DFT results

| formula | case | theory | remark | isotropic ¹³C hyperfine coupling a [MHz] | axial ¹³C hyperfine coupling b (A∥ = a + 2b) [MHz] |
|---|---|---|---|---|---|
| diamond (C) | Ge–vacancy pair, charge -1, spin 1/2, about C2h symmetry, nucleus: C with 4 C at 1.54 to 1.56 Å, 2.46 Å from the atom with the most spin, mean of 4 alike | r2SCAN on HSE06 geometries | in a test radical the isotropic part was over 25% off the all-electron value | 9.78 | 1.81 |